| Formula | Space group | Case | Functional | Remark | Result |
|---|---|---|---|---|---|
| pristine Ir(111) slab | - | band of the antisymmetric deformation of CH3 bonded to C (4 modes per cell) at the reacting site before the step ZnEt* → Zn* + Et* (earlier: ZnEt2 dissociates at its bond to Et), 1.0 nm² cell | r2SCAN+rVV10 | such values missed their lab check in r2SCAN+rVV10; noisy force constants | ω_harm (lowest mode of the band) 1438 cm^-1; harmonic frequency ω of the band's highest-frequency mode 1478 cm^-1 |
| amorphous indium gallium zinc oxide with an atomic ratio of In:Ga:Zn = 3:1:2 | - | Zn atom (bonded to 4 O; 3.93 Å from the defect) at an O vacancy holding one H (charge -1; as H on metal; the missing O was bonded to 3 In and 1 Ga; nearest metals In at 2.0 Å, Ga at 2.1 Å, In at 2.2 Å, In at 2.2 Å and Zn at 3.3 Å) | LAK on r2SCAN geometries | such values missed their lab check; a learned potential made the glass; it may ionize in a larger cell; metals trap two of the electrons, and in HSE06 such forms are almost never as stable as charge +1; the sign means little, as η is near 1 | C_Q(⁶⁷Zn) -11.0 MHz |
| HfO2 on Al2O3 (both amorphous) | - | O atom (bonded to 1 H at 1.01 Å, 1 Al at 1.88 Å and 2 Hf at 2.33 to 2.47 Å; bonded to the added H; 1.1 Å into the amorphous HfO2 from the interface) at interstitial H (charge +1; 0.7 Å into the amorphous HfO2 from the interface) in a stack | HSE | one small model of the interface; includes a wider rearrangement of the stack | net charge on O from ground-state IAO population analysis -0.80 e |
| initially bare Si0.5Ge0.5(100), with buckled dimers (p(2×2)), after adsorbing 6.5 HF per nm² | - | reaction HF(g) → HF(surface, split or whole), 1.23 nm² cell | RPBE//r2SCAN+rVV10 | r2SCAN+rVV10 missed its lab check on metals; a rebuilt layer, which a real surface needn't reach; one random arrangement of the alloy | coverage-averaged reaction energy, 0 → this coverage -1.66 eV; avg. reaction energy, initial coverage 4.9 nm⁻², final coverage as stated -1.21 eV |
| the aqueous cleavage of the Si-H bond of SiH(SiH3)F-H (a cluster model of silicon) by HF | - | 3 further explicit waters, etchant at 1 mol/L, associative path | ωB97M-V/C-PCM//B3LYP-D4 | this method missed its lab check; in ωB97M-V/SMD it lies below a neighboring minimum, so is no barrier from that side | G(TS1) − G(separated reactants) for Si–F bond formation with H transfer at 25 °C 35.7 kJ mol⁻¹ |
| Re diffusion along the [1-100] symmetric tilt boundary with a (11-21) boundary plane in hcp Ru | - | - | GGA-PBEsol | the same calculation in r2SCAN missed its lab check | activation energy Q for diffusion parallel to [1-100], incl. any defect formation 3.56 eV; activation energy Q for diffusion parallel to [11-2-6], incl. any defect formation 3.66 eV; minimum activation energy over directions, referenced to bulk diffusion -2.04 eV; E_a,gb(min) − E_a,bulk + ΔE_seg -2.09 eV |
| wurtzite gallium(III) nitride | #186 | Fe–Ca defect pair (Fe(Ga)–Ca(Ga)), charge +1, spin 5/2, about Cs symmetry, nucleus: Ga with 4 N at 1.92 to 1.97 Å, 6.24 Å from the atom with the most spin, mean of 2 alike | r2SCAN on HSE06 geometries | the ground state is unsure | e²qQ/h for ⁶⁹Ga 19.4 MHz; site spin magnetisation (Voronoi-cell integration) -0.007 electrons |
| rutile titania | #136 | Co-for-Ti substitution (Co(Ti)), charge -1, spin 2, about D2h symmetry, nucleus: O with 3 Ti at 1.94 to 1.99 Å, 4.5 Å from the atom with the most spin, mean of 2 alike | PBEsol on HSE06 geometries | the ground state is unsure; the sign means little, as η is near 1 | electric quadrupole interaction constant eQV_zz/h of O-17 1.05 MHz |
| *NH2NH → *NH2N + *H over Rh(100) | - | - | harmonic transition-state theory on optB88-vdW//rev-vdW-DF2 | the same calculation in rev-vdW-DF2 missed its lab check on barriers | log10 of the rate constant of the forward reaction in s⁻¹ at 200 °C 4.6; log10 of the rate constant of the forward reaction in s⁻¹ at 300 °C 6.3; log10 of the rate constant of the forward reaction in s⁻¹ at 400 °C 7.5; log10(k_rev/s⁻¹) at 300 °C, per site at unit coverages 3.4 |
| decomposition of adsorbed Mo(C6H6)2 to adsorbed Mo(C6H6) and adsorbed C6H6 on Mo(321) with 10.8 preadsorbed H atoms per nm² | - | 1.67 nm² cell | rev-vdW-DF2 | this method missed its lab check on clean surfaces' barriers; an adsorbate's ring lies on the surface, and has nearly left its metal; no saddle, and the path may rise further | activation energy along the proposed path, from the adsorbed reactant 0.34 eV |
| trimolybdenum silicide | #223 | Zn diffusion by exchange with a vacancy, on Mo's site, paired with a vacancy of Mo | r²SCAN | not checked against measurements; an upper bound; activation energies built on it missed their lab check | activation energy for migration in three dimensions 2.49 eV; highest saddle-point energy for solute jumps, relative to the most stable solute–vacancy pair 1.04 eV |
| Nb3Al | Pm-3n | free-standing 1.01 nm thick (110) film, 11 atomic layers, both faces Nb-terminated and cut 0.92 Å above the next Al layer | PBEsol on rescaled r2SCAN geometries | this method missed its lab check on elements' work functions | work function 3.62 eV |
| gaseous La(vinyl)3 | - | name: trivinyllanthanum | ωB97M-V//ωB97X-D3(BJ) | - | C(2p) character of the hole left by vertical ionisation 65 %; La(5d) character of the hole left by vertical ionisation 11 %; H(1s) character of the hole left by vertical ionisation 10 %; C(2s) character of the hole left by vertical ionisation 9 %; root-mean-square (RMS) radius of the orbital from which the electron is removed in vertical ionization 2.1 Å |
| elementary step SiHCl3* → SiHCl2* + Cl* on RuSi(110) (CsCl structure, Ru/Si termination) precovered with 14.4 Si nm⁻² | - | 0.97 nm² cell | RPBE//rev-vdW-DF2 | not checked against measurements; the surface itself rearranges | reaction energy relative to isolated adsorbed species, without coadsorbate interactions -0.48 eV |
| amorphous indium gallium zinc oxide with an atomic ratio of In:Ga:Zn = 1:1:2 | - | Ga atom (bonded to 4 O; 2.43 Å from the defect) at interstitial H (charge -1; as H on metal; nearest metals Ga at 1.7 Å, Zn at 1.8 Å, Zn at 2.3 Å, Ga at 2.4 Å and Ga at 3.5 Å) | r²SCAN | not checked against measurements; a learned potential made the glass; usually not the lowest form at this charge; without the cell's charged background, about 0.2 eV higher per unit of positive charge; with the core hole its sign may differ | Ga 1s binding energy shift in the initial-state approximation, relative to the Ga mean in the pristine film -0.15 eV; Ga 1s binding energy shift in the initial-state approximation, relative to the same atom without the defect -0.15 eV |
| CuO (bulk) | P21/c | etch reaction CuO(s) + 2 HCl(g) + TMEDA(g) → CuCl2(TMEDA)(g) + H2O(g) (TMEDA = tetramethylethylenediamine) | rev-vdW-DF2//r2SCAN+rVV10 | only r2SCAN+rVV10 has a lab check's verdict; r2SCAN+rVV10 distorts this crystal's cell | overall reaction energy per atom removed -1.36 eV |